Simulation summary

- amorphous Si3N4 with 4.3 NH2/nm² and 4.3 NH/nm², band of the bend of NH bonded to two Si (the lower in wavenumber of 2 such; one mode per cell) at the reacting site before the step N-H* + Hf(NMe2)4 → N-Hf(NMe2)3* + HNMe2, 1.2 nm² surface cell: r²SCAN+rVV10 (remark: not checked against measurements; one small patch, and a learned potential made the glass) infrared intensity (per cell, field normal to the surface) 2.3 km/mol